Co2Ni2Pd3 in R3m by SevenNet-l3i5 (machine-learned potential) => lowest optical-branch frequency at the BZ center (negative for an imaginary mode) 46.39 cm^-1
S2Sc3Se in Immm by SevenNet-0 (machine-learned potential) => lowest optical-branch frequency at the BZ center (negative for an imaginary mode) 91.86 cm^-1
Nb11Ta in Immm by PBEsol => lowest optical-branch frequency at the BZ center (negative for an imaginary mode) 80.78 cm^-1
Ir2Rh3 in P21/m by PBEsol => lowest optical-branch frequency at the BZ center (negative for an imaginary mode) 129.5 cm^-1
HfMoZnZr in F-43m by PBEsol => lowest optical-branch frequency at the BZ center (negative for an imaginary mode) 147.9 cm^-1
Hf5NbRu4 in P4/mmm by PET-OMAD-S (machine-learned potential) => lowest optical-branch frequency at the BZ center (negative for an imaginary mode) 45.88 cm^-1
Mg3Y3AuCu2 in P-62m by PET-OMAD-S (machine-learned potential) => lowest optical-branch frequency at the BZ center (negative for an imaginary mode) 83.15 cm^-1
Al3PdTa2 in P63/mmc by EAM (force field) (remark: doubtful: it relaxed to a cell whose proportions differ from the given one's by over 8%) => lowest optical-branch frequency at the BZ center (negative for an imaginary mode) -64.35 cm^-1
N3Ti2Zr2 in C2/m by PBEsol => lowest optical-branch frequency at the BZ center (negative for an imaginary mode) 169.7 cm^-1
O4TaTi in P2/c by PBEsol => lowest optical-branch frequency at the BZ center (negative for an imaginary mode) 60.74 cm^-1
BaSn2O3 in C2/c by PBEsol => lowest optical-branch frequency at the BZ center (negative for an imaginary mode) 40.73 cm^-1
RbGaPH in P3m1 by PBEsol => lowest optical-branch frequency at the BZ center (negative for an imaginary mode) 83.64 cm^-1
Fe4Ni5Pd in Pmmm by PBEsol => lowest optical-branch frequency at the BZ center (negative for an imaginary mode) 58.95 cm^-1
InTi5 in Amm2 by PBEsol => lowest optical-branch frequency at the BZ center (negative for an imaginary mode) 45.19 cm^-1
Au3Rh2Y3 in P-62m by PBEsol => lowest optical-branch frequency at the BZ center (negative for an imaginary mode) 68.04 cm^-1
Sc3PdGe3 in C2/m by PBEsol => lowest optical-branch frequency at the BZ center (negative for an imaginary mode) 71.72 cm^-1